DFT results

We ran r2SCAN meta-GGA on Eu₂VO₄(SO₄) (space group I4̄m2, No. 119) and found that its mean Bader charge (Eu) is 1.99 e, its mean Bader charge (V) is 2.26 e, its mean Bader charge (S) is 4.09 e and its mean Bader charge (O) is -1.29 e.
We ran r2SCAN meta-GGA on ScZr₂ (space group C2/c, No. 15) and found that its mean Bader charge (Sc) is 1.12 e and its mean Bader charge (Zr) is -0.56 e.